First-principles data

According to rev-vdW-DF2 on r2SCAN+rVV10 geometries, Sr adatom on free-standing graphene with a F-passivated six-atom pore (one ring missing), one F on each of the 6 rim atoms (remark: the same calculation in r2SCAN+rVV10 missed its lab check; a lower state that displaces an atom of the sheet isn't counted) has an E_ads at the most favorable site, referenced to the isolated atom, positive for binding of 1.32 eV and an energy relative to an adatom on the pristine sheet at its deepest site of -0.38 eV.
At the PBEsol on rescaled r2SCAN geometries level, a pair of substitutional arsenic (replacing silicon) and interstitial hydrogen atoms in nickel monosilicide (NiSi) (Pnma) (MnP-type structure, 96-site supercell, separation 2.61 Å, 2 shared host neighbours, H with 3 Ni and 2 Si neighbours) (remark: not checked against measurements) shows an Eb (positive if bound) of -0.049 eV.
At the PBEsol on rescaled r2SCAN geometries level, a pair of substitutional tantalum (replacing molybdenum) and interstitial carbon atoms in molybdenum (Mo) (Im-3m) (108-site supercell, pair separation 3.53 Å, 2 common host neighbors, C coordinated by 6 Mo) (remark: not checked against measurements) shows an Eb (positive if bound) of 0.048 eV.
At the PBEsol on rescaled r2SCAN geometries level, a pair of substitutional silver (replacing copper) and interstitial boron atoms in copper (Cu) (Fm-3m) (supercell size: 108 sites) (remark: not checked against measurements; the lone B has another site of nearly the same energy) shows a maximum binding energy among the configurations examined (attraction positive) of 0.100 eV.
At the PBEsol on rescaled r2SCAN geometries level, a pair of substitutional titanium (replacing aluminum) and interstitial oxygen atoms in ruthenium aluminide (RuAl) (Pm-3m) (CsCl prototype, 108-site supercell, pair distance 1.92 Å, no common host neighbour, O coordinated by 1 Al) (remark: not checked against measurements) shows an Eb (positive if bound) of 0.323 eV.
At the RPBE on rescaled r2SCAN geometries level, the Cl-H complex (off-center substitutional Cl at the Ru site, interstitial H) in ruthenium metal (Ru) (P63/mmc) (supercell: 96 sites, separation: 3.47 Å, shared host neighbors: none, Ru neighbors: 3 for Cl, 6 for H) (remark: not checked against measurements; may include binding to the vacancy beside Cl) shows an Eb (positive if bound) of 0.062 eV.
According to PBEsol on rescaled r2SCAN geometries, the Mn-H pair (Mn on Al's site and interstitial H) in Al (Fm-3m) (108-site supercell, 4.36 Å apart, sharing 1 host neighbour, H beside 4 Al) (remark: not checked against measurements) has an Eb (positive if bound) of 0.001 eV.
At the RPBE on rescaled r2SCAN geometries level, the complex of two manganese atoms replacing two rhodium atoms in rhodium metal (Rh) (Fm-3m) (108-site supercell, 3.78 Å apart on lattice sites 3.81 Å apart, 4 shared host neighbours, parallel moments) (remark: the same calculation in r2SCAN missed its lab check on indium's pairs in Cu and Ag) shows an Eb (positive if bound) of -0.025 eV.
At the r²SCAN level, the substitutional In-Mn pair (both on Ag sites) in elemental silver (Ag) (Fm-3m) (separated by 2.97 Å, their lattice sites by 2.90 Å, 4 host atoms adjacent to both, 108-site supercell) (remark: this method missed its lab check on indium's pairs in Cu and Ag) shows an Eb (positive if bound) of -0.005 eV.